Mo(110) surface covered by half a monolayer of oxygen on triply coordinated sites in a (2×1) pattern, reaction HfCp(NMe2)3 → C11H22HfN3* + H* (by C-H scission, on the surface's metal atoms; HfCp(NMe2)3 = (cyclopentadienyl)tris(dimethylamido)hafnium), 1.12 nm² periodic slab model by optB88-vdW//r2SCAN+rVV10 (remark: r2SCAN+rVV10 missed its lab check on barriers; a lower path may exist; other bonds change too) → transition-state energy (relative to the separated reactants) -1.03 eV
bare (100) face of TiN, reaction Ru(EtCp)2 → C14H17Ru* + H* (by C-H scission, on the surface's metal atoms; Ru(EtCp)2 = bis(ethylcyclopentadienyl)ruthenium) at a full inhibitor layer of methanesulfonic acid (bound by MeSO3H → CH3SO3* + ½ H2; 5.6 per nm²), 1.78 nm² periodic slab model by r2SCAN+rVV10 (remark: not checked against measurements; a surface atom is drawn up, over an unknown barrier; from a constrained structure, not a true saddle; its electronic state is in doubt) → transition-state energy (relative to the separated reactants) 6.08 eV, activation barrier (from the adsorbed state) 6.75 eV, shift of the transition-state energy by the inhibitor (inhibited less uninhibited surface, each at its best site) 5.75 eV
pristine Ru(0001), reaction [C4H7O2]* + Ru(tmm)(CO)3 → [C4H7O2]Ru(tmm)(CO)2* + CO (Ru(tmm)(CO)3 = tricarbonyl(trimethylenemethane)ruthenium) at a full inhibitor layer of butanoic acid (bound by nPrCOOH → C4H7O2* + ½ H2; 6.3 per nm²), less one molecule per cell,, 1.57 nm² periodic slab model by r2SCAN+rVV10 (remark: not checked against measurements; from a constrained structure, not a true saddle) → transition-state energy (relative to the separated reactants) 4.98 eV, activation barrier (from the adsorbed state) 5.36 eV
amine-functionalized monoclinic HfO2(001) bearing 3.8 bridging NH2 and 3.8 bridging OH groups per square nanometer, reaction [C6H5N]H* + HfCl4 → [C6H5N]HfCl3* + HCl at a full inhibitor layer of aniline (bound by aniline + NH2* → C6H6N* + NH3; 3.8 per nm²), less one molecule per cell,, 1.06 nm² periodic slab model by optB88-vdW//r2SCAN+rVV10 (remark: not checked against measurements; from a constrained structure, not a true saddle; the slab has a lower form; the true top may be higher) → transition-state energy (relative to the separated reactants) -0.51 eV, activation barrier (from the adsorbed state) 1.29 eV